r²SCAN run on Ba5Ir2 (space group C2/c) finished: magnetic moment per atom = 0.00 μB per atom
r²SCAN run on CeNi5B2 (space group Immm) finished: incompressibility = 195 GPa
r²SCAN run on Ni5Pd3 (space group P4/mmm) finished: average energy of a set of vacancies = 1.21 eV
r²SCAN run on Sr2IrTaO6 (space group C2/m) finished: magnetic moment per atom = 0.00 μB per atom
r²SCAN run on Mn31InN32 (space group I4/mmm) finished: formation energy per atom = -0.55 eV/atom
r²SCAN run on PuNbO4 (space group C2/c) finished: modulus of rigidity (G) = 57 GPa, modulus of elasticity in tension = 149 GPa
r²SCAN run on LaCuIn5 (space group P4/mmm) finished: modulus of rigidity (G) = 23 GPa, modulus of elasticity in tension = 62 GPa
HSE06 run on AgCuZnSiTeS3 (space group P1) finished: theoretical energy band gap = 2.32 eV
r²SCANh run on LN-type ZnSnO3 finished: magnetic moment per atom = 0.00 μB per atom
r²SCAN run on CeHfO4 (space group C2/c) finished: magnetic moment per atom = 0.00 μB per atom
HSE06 run on MgHg2Te3 (space group Cc) finished: theoretical energy band gap = 1.00 eV
r²SCAN run on CaCuP (space group P63/mmc) finished: incompressibility = 80 GPa